With r²SCAN+rVV10, we obtain for one Sr atom on free-standing monolayer h-BN with a six-atom hole (one ring) (where it lands) a Bader charge of Sr of 1.57 e, a Hirshfeld atomic spin moment, Sr of 0.00 μ_B, a spin moment of the whole cell (N↑ − N↓) of 0 μ_B, a closest Sr–N distance of 2.58 angstrom and a closest Sr–B distance of 2.88 angstrom.
Calculations on one Sr atom on free-standing pristine monolayer 1H-WS2 (where it lands) with r²SCAN+rVV10 yield a Bader charge of Sr of 1.08 e and a closest Sr–S distance of 2.96 angstrom.